r2SCAN + T-matrix and Boltzmann transport run on MgO, Hf on the Mg site, q = +1, S = 1/2, n_def = 1 × 10²⁰ cm⁻³, no scattering by free electrons or holes (remark: this method missed its lab check on dopants that give free carriers; leaves out scattering by the defect's spin or reorientation) finished: κ_L (300 K, defect mass perturbation only) = 42.0 W/m-K
r²SCAN run on ordered Hf0.5Zr0.5O2 (P2_1, monoclinic), Br on the O site, chemically ordered alloy, host site 2a with 2 Zr/1 Hf/1 O coordination, d_avg = 2.21 Å finished: Q_Bader(Br), q = +1 = -0.58 e
r2SCAN on r2SCAN+rVV10 geometries run on a free-standing (001) film of 6 cation layers cut from polar orthorhombic (Pca21) ZrO2, polar axis c, 1×2 cell, with 2 × (OH⁻ added on the positive face and H⁺ added on the negative face), doped with 1 Mg for Zr and 1 O vacancy per 53 Å² cell, dopants in the outermost cation layer at the polarization's negative face (remark: not checked against measurements) finished: E_sol(Mg), rock-salt MgO consumed, monoclinic ZrO2 released = -0.069 eV per Mg
r2SCAN+rVV10//rev-vdW-DF2 run on surface-mediated loss of the CH3C(O)CHC(CH2)O ligand, Ru(CH3C(O)CHC(CH2)O)* → Ru* + CH3C(O)CHC(CH2)O*, on Al/Ru-terminated RuAl(110) (remark: the same calculation in rev-vdW-DF2 missed its lab check; the saddle has no imaginary mode on a rigid slab; the slab's lower magnetic state isn't used) finished: barrier height from the adsorbed reactant to the transition state = 0.70 eV
r2SCAN on HSE06 geometries run on 4H-SiC, vanadium on the Si site, 4H polytype, charge 0, spin 1/2, on the quasi-cubic site of Si, about Cs symmetry, nucleus: Si with 4 C at 1.87 to 1.89 Å, 3.09 Å from the atom with the most spin, mean of 2 alike, the higher in isotropic coupling's size of 2 such (remark: the isotropic part lacks core polarization) finished: isotropic HFCC of ²⁹Si = -28.3 MHz, b(²⁹Si) (A∥ = a + 2b) = -1.56 MHz
r2SCAN on HSE06 geometries run on wurtzite AlN (P63mc), Ga on Al's site next to Zr on Al's site, charge 0, spin 1/2, about Cs symmetry, nucleus: Ga with 4 N at 1.92 to 1.96 Å, part of the defect, 3.32 Å from the atom with the most spin finished: e²qQ/h for ⁶⁹Ga = -8.30 MHz, site spin magnetisation (Voronoi-cell integration) = 0.015 electrons
RPBE on rescaled r2SCAN geometries run on Ru (P6_3/mmc, hexagonal), (0001) cleavage through a layer of substitutional Cu on Ru sites, Cu areal density 5.26 nm⁻², i.e. 1 per 3 in-plane primitive cells, uncharged cell, interlayer spacing 2.13 Å at the cut (remark: not checked against measurements) finished: relaxed cleavage energy (sum over both faces) = 4.15 J m⁻²
optB86b-vdW run on a bilayer of BiTeCl (Te-Bi-Cl from the bottom) in AbC AbC stacking, sites lettered from the bottom, anions in capitals (remark: not checked against measurements; sensitive to the choice of valence shells) finished: distance from the top atomic plane of the lower layer to the bottom atomic plane of the upper layer = 2.960 Å
rev-vdW-DF2 + harmonic transition-state theory run on outward diffusion of N at the Mo(111) surface, the most weakly bound atom of an adsorbed layer of 9.7 N atoms/nm² (5 per cell), with the others left on the surface, from its most stable site up to 2.15 Å deep to that on the surface (remark: not checked against measurements; the layer reconstructs the surface, and other reconstructions may be lower; metastable, as a structure with one of the layer's atoms under the surface lies lower; a whole plane shifted sideways, so it may depend on the slab's size; rough, as the saddle is mainly a motion of other atoms; the saddle leads to a state with another adatom moved) finished: log10 of the rate coefficient in 1/s at 200 °C = -0.2, log10 of the rate coefficient in 1/s at 300 °C = 2.1, log10 of the rate coefficient in 1/s at 400 °C = 3.7
rev-vdW-DF2 run on reaction WO2Cl2* → WOCl2* + O* on Si-terminated tetragonal WSi2(112) precovered with 4.8 CH3 per nm², slab area 1.24 × 10⁻¹⁴ cm² per cell (remark: this method missed its lab check on clean surfaces' barriers; the surface itself rearranges; the layer rearranges into a higher form than its reference, and a lower one may exist; the saddle has no imaginary mode on a rigid slab) finished: barrier height from the adsorbed reactant to the transition state = 0.20 eV
r2SCAN+rVV10 run on freestanding (110)-oriented rutile GeO2 (P42/mnm) film 6 cation layers thick, unpassivated slab, 2×1 in-plane supercell, 2 La in place of Ge and 1 missing O per 36 Å², dopants in the second cation plane (remark: not checked against measurements) finished: layer-resolved mean bond-vector change on doping, cation layer 1 from the dopant side = 1.03 Å, layer-resolved mean bond-vector change on doping, cation layer 2 from the dopant side = 1.20 Å, layer-resolved mean bond-vector change on doping, cation layer 3 from the dopant side = 0.07 Å, layer-resolved mean bond-vector change on doping, cation layer 4 from the dopant side = 0.02 Å, layer-resolved mean bond-vector change on doping, cation layer 5 from the dopant side = 0.01 Å, layer-resolved mean bond-vector change on doping, cation layer 6 from the dopant side = 0.00 Å
r2SCAN + T-matrix and Boltzmann transport run on monoclinic HfO2 (P21/c), As on Hf's site, charge +1, no free-carrier scattering, 1e20 defects/cm³, averaged over directions (remark: this method missed its lab check on dopants that give free carriers; the defect's scattering is probably a little low; the host's anharmonic force constants fit less well than usual) finished: relative decrease in lattice thermal conductivity κ_L at 300 K = 15 %, 300 K thermal resistivity rise due to defects = 14 m K/kW
r2SCAN ΔSCF on r2SCAN+rVV10 geometries run on hydroxylated α-cristobalite SiO2(101) (single silanols, 4.9 OH/nm²), N atom (in C7H12NZr; bonded to 2 C and Zr) of the adsorbed product of the step O-Zr(C5H5)(NMe2)2* → O-ZrH(C5H5)(NMe2)* + MeN=CH2 (earlier: ZrCp(NMe2)3 binds at O-H and loses NMe2 as HNMe2), surface concentration Γ = 0.61 nm⁻² (remark: not checked against measurements; the product may have lower forms) finished: ΔE_B(N 1s) referenced to the mean of 3 N atoms bonded to 2 C and Zr in gas-phase CpZr(NMe2)3 = 0.82 eV, initial-state part of the N 1s shift (relative to N bonded to 2 C and Zr in gaseous ZrCp(NMe2)3, a mean over 3 such atoms) = 1.42 eV, final-state (screening) part of the N 1s shift (relative to N bonded to 2 C and Zr in gaseous ZrCp(NMe2)3, a mean over 3 such atoms) = -0.60 eV
HSE06 on r2SCAN geometries run on InP (F-43m) with Y on 3.12% of the In sites (6.1×10²⁰ cm⁻³), periodic array of neutral dopants, at the undoped r2SCAN+rVV10 lattice, no spin-orbit coupling (remark: not checked against measurements) finished: number of delocalized host-band carriers per dopant atom = 0.00, theoretical undoped host band gap = 1.393 eV, theoretical bandgap from the top of the filled bands to the bottom of the empty bands in the doped cell, on the sampled k-mesh = 1.510 eV
HSE run on InN, Re on the In site, chemical potentials referenced to the elemental phases (remark: an unsure finite-size correction; a hybrid suits this metal reservoir poorly; not checked against measurements) finished: formation energy with the Fermi level at midgap = -1.59 eV, equilibrium charge state for a mid-gap Fermi level = 4 e, defect formation energy at the valence band maximum (q = +4) = -2.95 eV
RPBE run on single tin adatom on bare TiN(111) ending in Ti (remark: the same calculation in r2SCAN+rVV10 missed its lab check on barriers; the program warned about an electronic state; the slab's magnetism may be an artefact) finished: hopping diffusion barrier E_hop along the lowest-barrier direction = 0.104 eV